Simulation summary

* bulk tetragonal (P42/nmc) ZrO2, clamped to the polar phase's lattice in its (100) plane, pseudocubic indices, fourfold axis in the plane along the polar phase's long axis: HSE06 on r2SCAN+rVV10 geometries (remark: not checked against measurements) theoretical energy gap 5.77 eV
* Ru substituting for one Ir atom 4.6 Å beneath the stepped Ir(211) surface: BEEF-vdW on rescaled rev-vdW-DF2 geometries (remark: the same calculation in rev-vdW-DF2 missed its lab check on pure metals) substitutional energy of Ru at the Ir site (μ_Ru and μ_Ir from the pure solids) -0.16 eV